DFT results

Q: What does r2SCAN shifted to the HSE06 gap + SOC give for O6 Os1 Pb1 Tl2 (space group R-3, rhombohedral)?
A: The theoretical offset of the absorption onset above the band gap is 0.37 eV, the photon energy hν at the 10 per micron onset of direct absorption is 1.18 eV, the coefficient of direct absorption for 589 nm light is 53 per μm and the ideal solar cell efficiency for a 0.5 μm thick absorber with direct absorption only is 9.8 %.